Simulation summary

DFT (r2SCAN) predicts that GaNbO4 [I41md] has a valence-band separation Ev1 − Ev2 of 0.63 eV. r2SCAN+rVV10 predicts that orthorhombic Rb₂USe₃S [Immm, orthorhombic] has a valence-band separation Ev1 − Ev2 of 0.17 eV.